Calculated properties

Ge8SiC7 (P3m1), at 2 GPa / r2SCAN+rVV10 / calculated band-gap energy 0.0 eV
Pd8SbP2 (C2/m), +1.5% biaxial strain in the (100) plane / r²SCAN / calculated band-gap energy 0.0 eV
ZnAu2SiS4 (I-4) / DD-RSH-CAM / calculated band-gap energy 1.9 eV
C10H6Cl2N2O4 (P-1) / mBEEF / calculated band-gap energy 1.6 eV